Calculated properties

crystal; symmetry; case; functional; remark; result
GaSb; F-43m; coherent twin boundary on (111), a rotation twin, with 10×10²⁰ free holes per cm³; DFT (r2SCAN); not checked against measurements; fault energy 22.4 mJ/m²
adsorbed MoF4 on Mo(110) with preadsorbed B at 23.2 atoms/nm²; -; 1.12 nm² cell; r2SCAN+rVV10//rev-vdW-DF2; "the same calculation in rev-vdW-DF2 missed its lab check on clean surfaces; an adsorbed state may be short-lived; a ligand has nearly left the adsorbed molecule"; "adsorption energy (negative if bound) -3.19 eV; change in adsorption energy from the clean surface (positive if weaker) 1.31 eV"
quartz (silicon dioxide); P3221; B(Si)-C(Si), in its lowest form at each charge; hybrid DFT (HSE06); "the supercell may bias an open shell's anisotropy; not checked against measurements"; "change in formation energy at a hydrostatic volume change of -1.5% (charge 0) -30 meV; change in formation energy at a hydrostatic volume change of +1.5% (charge 0) 31 meV; change in formation energy at -2% biaxial strain in the (001) plane (charge 0) -148 meV; change in formation energy at +2% biaxial strain in the (001) plane (charge 0) 133 meV; change in formation energy at -1% strain under uniaxial stress along [100] in the most favourable orientation (charge 0) -76 meV; change in formation energy at +1% strain under uniaxial stress along [100] in the most favourable orientation (charge 0) -12 meV"
the gas-phase dissociative ionization e⁻ + InFI2 → InFI⁺ + I + 2 e⁻; -; -; ωB97M-V//ωB97X-D3(BJ); not checked against measurements; thermochemical threshold energy at 0 K 10.52 eV
clean GaN(10-10) surface; -; "reaction H2O(g) → OH* + H* (dissociative adsorption; OH goes to the Ga atom and H to the N atom) at two top atoms that surface each other across a trough (bare Ga and bare N), 1.32 nm² cell"; HSE06-D3(BJ)//r2SCAN+rVV10; not checked against measurements; reaction energy (from the separated reactants to the product) -2.09 eV
In in place of one Al atom in the top plane of the Al(111) surface; -; -; BEEF-vdW on rescaled rev-vdW-DF2 geometries; the same calculation in rev-vdW-DF2 missed its lab check on pure metals; "substitution energy (In taken from gaseous InH3 minus 3/2 H2, Al returned to solid Al) -2.04 eV; segregation energy (from the like site 4.7 Å deep, negative if this site is favored) -0.93 eV"
an isolated pair of neutral Sc and Ir atoms; -; lowest electronic state found, the interaction energy over the bare nuclei's repulsion; scalar-relativistic r2SCAN; not checked against measurements; "screening function (0.7 Å apart) 0.0201; screening function (0.8 Å apart) 0.0132; screening function (0.9 Å apart) 0.00866"
atomic Mo adlayer on Si-terminated hexagonal MoSi2(10-11); -; 1.07 nm² cell; rev-vdW-DF2; "not checked against measurements; lies above a mixture of thinner and denser layers in rev-vdW-DF2"; "mean formation energy per adsorbate (16.9 per nm², against Mo(s)) 0.65 eV; mean formation energy per adsorbate (17.8 per nm², against Mo(s)) 0.65 eV"
reaction 4/3 Al(N(CH3)2)3(g) + 1/2 [RhCl(PF3)2]2(g) → RhAl(s) + 1/3 AlCl3(g) + 2 PF3(g) + 4 CH3NCH2(g) + 2 H2(g); -; -; ωB97M(2) with measured sublimation enthalpies and rev-vdW-DF2's formation energy of the solid; the same calculation in ωB97M-V missed its lab check; reaction enthalpy at 298 K 3.53 eV
NbP; I41md; free-standing 0.42 nm diameter [110] nanowire, 4 atoms per repeat, as Nb2P2; PBEsol on rescaled r2SCAN geometries; the relaxation wasn't fully converged; density of states at the Fermi level 0.710 states/(eV atom)
the reaction CH3C(CH2)C(CH3)CH2O* → CH3C(CH2)C(CH3)CHO* + H* on Ru(10-15); -; -; rev-vdW-DF2; -; "C-H distance in the transition state (breaking bond) 1.38 Å; magnitude of the transition state's imaginary frequency (rigid slab) 467 cm-1; net Bader charge on the adsorbate in the transition state -0.64 e; zero-point correction to the forward barrier -0.16 eV"
amorphous SiBCN network in which 8% of the atoms are hydrogen (simulation cell Si28B24N54C8H10); -; reaction Si-C + H2O → Si-OH + H-C of one molecule with one Si-C bond, at the bond with the lowest transition state found; rev-vdW-DF2 on r2SCAN+rVV10 geometries; "barely checked against measurements; the glass is a bond-switching model; this glass's gap and easiest reactions may be those of defects; probably about 0.2 eV too low, to judge by coupled cluster on molecules; the molecule may have easier ways to react; a higher saddle may lie on the way"; activation barrier (from the molecule's lowest state beside the bond) 0.51 eV
Cu native-oxide surrogate, Cu2O(100) with 5.6 bridging OH per square nanometer; -; reaction RuO4 → RuO3* + O*, 1.43 nm² cell, gas at 10 Pa; transition-state theory on optB88-vdW//r2SCAN+rVV10; "r2SCAN+rVV10 missed its lab check on sticking probabilities; a lower path may exist; a spin crossing wasn't calculated; a structure isn't fully relaxed; an electron probably moves on adsorption; its electronic state is in doubt; the product can fall back, so it assumes a further step that takes 1 s; with estimated vibrations"; "log10 of the net rate per site in s⁻¹, ignoring competing reactions (150 °C) -13.0; log10 of the net rate per site in s⁻¹, ignoring competing reactions (250 °C) -10.7; log10 of the net rate per site in s⁻¹, ignoring competing reactions (350 °C) -9.2; log10 of the net rate per site in s⁻¹, ignoring competing reactions (450 °C) -8.8"
diamond-cubic Ge; Fd-3m; P on Ge's site next to interstitial H, at the measured lattice, charge 0, C3v symmetry, local vibrational mode: the 2nd highest of 4, a bend or wag of H across its bond to Ge, 2-fold degenerate; hybrid DFT (HSE06); the structure may be metastable in r2SCAN; harmonic wavenumber (64-site cell, one k-point) 788 cm-1
amorphous hydrogenated silicon carbonitride (a-SiCN:H) containing 39 at.% hydrogen (Si36N22C28H54 model); -; one CO molecule, at one cell's lowest site, centred 2.79 Å from the nearest atom of the undisturbed glass, closest contact C to H 2.69 Å; r2SCAN on r2SCAN+rVV10 geometries; "not checked against measurements; the glass is a bond-switching model; for the intact gas, which may also react with the glass"; solution energy (from the free gas, negative if bound) -0.08 eV
Si(100) 2×1 with both atoms of every dimer bearing one H; -; "etch step H2O2(g) → H2O (near the surface, with no covalent bond to it) + O (on a further Si and a further Si), with the surface's Si-Si parted (the first reaction of H2O2 near the Si-Ge back bond of (*Ge)2(*SiH)SiH; Ge in place of two of the site's Si neighbours), 1.18 nm² cell"; rev-vdW-DF2//r2SCAN+rVV10; "r2SCAN+rVV10 missed its lab check on barriers; another bond may react more easily"; "activation barrier (from the adsorbed state) 0.58 eV; transition-state energy (relative to the separated reactants) 0.31 eV; reverse barrier 4.96 eV; overall barrier (largest rise from any state to a later one) 0.58 eV"
single Ru adatom on a free-standing pristine 1H-MoSe2 monolayer; -; -; RPBE on r2SCAN+rVV10 geometries; "the same calculation in r2SCAN+rVV10 missed its lab check; a lower state that displaces an atom of the sheet isn't counted"; binding energy (at its deepest site, against the free atom, positive if bound) 1.91 eV
amorphous gallium zinc oxide with an atomic Ga:Zn ratio of 1:2; -; "Ga atom (neighbours O at 1.83, 1.86, 1.86 and 1.90 Å; nearest metal Ga at 3.00 Å; 2.71 Å from the defect) at interstitial H (charge 0; as H on metal; nearest metals Zn at 1.7 Å, Ga at 1.9 Å, Ga at 2.7 Å, Zn at 2.9 Å and Ga at 2.9 Å)"; DFT (r2SCAN); "a learned potential made the glass; the structure isn't a minimum in HSE06; this form is never the stable one in HSE06"; "net s spin on the atom (in its PAW sphere) -0.001 electrons; net p spin on the atom (in its PAW sphere) -0.002 electrons; net d spin on the atom (in its PAW sphere) 0.000 electrons"
gaseous Ru(C6H6)(chd); -; chd: 1,3-cyclohexadiene; ωB97M-V//PBE0-D3(BJ); -; ground-state spin multiplicity 1
the gas-phase dissociation GaBr3(C2H4)⁻ → GaBr3⁻ + C2H4; -; -; ωB97M-V//ωB97X-D3(BJ); not checked against measurements; dissociation energy at 0 K 0.45 eV
first transition state in the aqueous oxidation of the Ge-Ge bond of GeH(GeH3)F-GeH3 (a cluster model of germanium) by peracetic acid; -; "3 further explicit waters, etchant at 1 mol/L, multistep oxidation; at this point: Ge-O forms and 2 H transfers"; ωB97M-V/SMD//B3LYP-D4; -; "Ge-Ge Wiberg bond order (bond to the leaving group) 0.96; intrinsic atomic orbital charge on the central Ge 0.61 e; intrinsic atomic orbital charge on the leaving Ge 0.26 e; Ge-O Wiberg bond order (forming bond) 0.26"
gas-phase Cl-loss channel [TiCl2(OH)]⁺ → [TiCl(OH)]⁺ + Cl; -; -; ωB97M-V//ωB97X-D3(BJ); not checked against measurements; dissociation energy at 0 K 3.38 eV
dipolar dissociation (DD) of an isolated AlCl2(NiPr2) molecule by electron impact to give AlCl2⁻ and isomerized NiPr2⁺; -; -; r2SCAN-D4//ωB97X-D3(BJ); not checked against measurements; thermochemical threshold energy at 0 K 6.78 eV
Y-doped wurtzite Ga0.75Sc0.25N with Y on 12.5% of cation sites; -; stress-free, one quasi-random Ga30Sc12Y6N48 cell; r2SCAN+rVV10; -; "effective coordination number of N 3.8; mean bond length of N 2.008 Å"